Calculated properties

crystal; symmetry; system; theory; surface energy [J m⁻²]
MoCr7; R-3m; (01-15) surface plane, no spin; r²SCAN; 3.63
Ba6Ga5N; R-3c; (01-12) surface; r²SCAN; 0.57